First-principles data

Q: What does HSE06-D3(BJ)//r2SCAN+rVV10 give for the etch step (*O)2Si(OH)2 + H2O(g) → (*O)Si(OH)3 + *OH (H2O breaking the Si-O back bond) on α-quartz SiO<sub>2</sub>(0001) with 9.7 OH per nm², all in geminal Si(OH)2 pairs (1.44 nm² surface cell) (remark: r2SCAN+rVV10 missed its lab check on barriers)?
A: The activation energy from the adsorbed state is 2.02 eV, the E<sub>TS</sub> − E<sub>separated</sub> reactants is 1.50 eV and the activation barrier in the reverse direction is 1.13 eV.

Task: estimate the rev-vdW-DF2//r2SCAN+rVV10 result for the reaction O-H* + SiMe3Cl → O-SiMe3* + HCl (SiMe3Cl = chlorotrimethylsilane) on a-HfO<sub>2</sub> with a surface OH coverage of 6.7 per nm² (1.19 nm² supercell) (remark: r2SCAN+rVV10 missed its lab check on barriers; a lower path may exist; one patch of a glass that a learned potential made).
Answer: activation barrier from the adsorbed state 0.93 eV and energy of the transition state with respect to the separated reactants 0.22 eV

Task: estimate the r2SCAN+rVV10 result for the etch step (*Si)2(*SiH)CH + HCl(g) → (*Si)2CH2 + *SiHCl (HCl breaking the C-Si dimer bond; C in place of the reacting Si atom) on H-Si(100) surface (2×1, 1 H on each dimer atom) (1.18 nm² surface cell) (remark: this method missed its lab check on barriers).
Answer: activation energy from the adsorbed state 1.70 eV, energy of the transition state with respect to the infinitely separated reactants 1.46 eV, backward activation energy E<sub>a</sub>,b 3.31 eV and overall energy barrier (largest rise from any state to a later one) 1.70 eV

Q: What does HSE06-D3(BJ)//r2SCAN+rVV10 give for the reaction Mg(C5H5)2(g) + H* → MgC5H5* + C5H6(g) (exchange with a surface group; the molecule's C atom bonds to the surface group's H atom, and the rest of the molecule stays on the surface) at a surface Al atom on hydrogen-covered AlN(0001) (75% H coverage of the top-layer atoms, lateral cell area 1.00 nm²) (remark: not checked against measurements)?
A: The activation energy from an intermediate is 2.15 eV and the E<sub>TS</sub> − E(separated reactants) is -0.65 eV.